First-principles data

Pt<sub>10</sub>NiPd (space group C2/m, no. 12) by DFT-r2SCAN → density of states within about 0.4 eV of the Fermi level 0.993 states/eV per atom, spin polarisation near the Fermi level -1.07 %, largest spin moment on one atom 1.095 μB
InSiGe<sub>2</sub>C<sub>3</sub>N (space group Pm, no. 6), keeping the GaSiGe<sub>2</sub>C<sub>3</sub>N lattice by DFT-HSE06 → electron effective mass 0.37 electron masses